HSE06+D3 run on V3LiO8 in P21/m, monoclinic finished: computed band gap = 3.07 eV